Calculated properties

* rutile SnO₂ (space group No. 136), N_O–Vac_O: DFT (r2SCAN) metastable (5+/4+) transition level above the valence band -0.91 eV, metastable (4+/3+) transition level above the valence band -0.47 eV